DFT results

BaCoO8Se2 (R-3, rhombohedral) was studied in r2SCAN+U shifted to the HSE06 gap, where its refractive index at 589 nm (across c) equals 1.87 and its refractive index at 589 nm (along c) equals 1.81.
Within r²SCAN, BiO6Sr2Y (R-3, rhombohedral) is found to have a density of 6.32 g/cm³.
Within r2SCAN+U, K2O8V3 fresnoite is found to have an electron density of states mass of 8.7 m_e, an effective density of conduction states at 300 K of 6.5e+20 per cm³, a distance to the next conduction band of its spin of 0.00 eV, a distance to the conduction bottom of the other spin of 0.06 eV, a hole mass of 7.1 m_e and a hole density of states mass of 6.3 m_e.
Ni2O5Tl2 (P4/mmm, tetragonal) was studied in r2SCAN+U, where its colour CIELAB (L*) equals 54, its colour CIELAB (a*) equals 13, its colour CIELAB (b*) equals 5 and its colour CIELAB (C*) equals 14.
Within r²SCAN, AgGa4Zn3 (C2/m, monoclinic) is found to have a colour CIELAB (L*) of 94, a colour CIELAB (a*) of -1, a colour CIELAB (b*) of -1 and a colour CIELAB (C*) of 2.
Within r²SCAN, La3Ni7Rh2 (R-3m) is found to have a states at the Fermi level per eV per atom of its element (La 5d) of 0.36, a states at the Fermi level per eV per atom of its element (La 4f) of 0.044, a states at the Fermi level per eV per atom of its element (Ni 3d) of 0.53 and a states at the Fermi level per eV per atom of its element (Rh 4d) of 1.03.
La2Pt4SnZn3 (P-4m2, tetragonal) was studied in r²SCAN (remark: elastically unstable), where its density equals 11.4 g/cm³.
Within r²SCAN, Ag4Au5Pt2 (C2/m, monoclinic) is found to have an absorption of a small sphere in water (400 to 700 nm) of 24 μm²/μm³ and an absorption of a small sphere in water (700 to 1350 nm) of 3.9 μm²/μm³.
TiGa3 (Pm-3m) was studied in r²SCAN, where its plasma frequency equals 6.80 eV, its rms Fermi velocity equals 7.37 ×10⁵ m/s and its resistivity times mean free path equals 8.45 ×10⁻¹⁶ Ω m².
Within r2SCAN+rVV10, C14H14N2 (P-1) is found to have an electron effective mass of 3.70 electron masses.
Within r²SCAN, Y7Ru2Se2 (Imm2) is found to have a mean Bader basin volume (Y) of 19.2 Å³, a mean Bader basin volume (Ru) of 37.7 Å³ and a mean Bader basin volume (Se) of 32.5 Å³.
Pt2Ti3V3 (R32, rhombohedral) was studied in r²SCAN, where its formation energy equals -0.6 eV per atom.
Within r2SCAN shifted to the HSE06 gap, BaCrCuS3 (P21/m, monoclinic) is found to have a theoretical onset above band gap of 0.15 eV, an onset of direct absorption at 10 per μm of 2.52 eV, a direct absorption at 589 nm of 2.9 per μm and an efficiency of an ideal solar cell 0.5 μm thick by direct absorption of 25.0 %.
Within HSE06, Mg2O11P3V (P21/c, monoclinic) is found to have a theoretical least direct gap of 3.37 eV.
YSc3Pd4 (P4/mmm) was studied in r²SCAN, where its interband ε2 (3 eV) equals 4.0 and its interband ε2 (5 eV) equals 12.
Rb2Te5 (C2/m, monoclinic) was studied in r2SCAN+rVV10, where its theoretical band gap equals 0.5 eV.